Q: What does DFT-PBEsol give for monoclinic ordered Cs₀.₂₅Rb₀.₇₅I₂ [Cm]?
A: The bulk modulus B is 9 GPa.

Q: What does PET-OMat-S (machine-learned potential) give for Ca2Rh3Zn [R-3m]?
A: The bulk modulus B is 102 GPa.